Simulation summary

At the DFT-HSE06 level, Hf3C2F (P-3m1) (on the lattice of Hf3C2N) shows a density of states N(E) averaged over approximately EF ± 0.2 eV of 0.215 states/eV per atom.
At the r2SCAN+rVV10 level, Ti4Mo3Pt (Pmmm) shows a heat of formation of -0.36 eV per atom.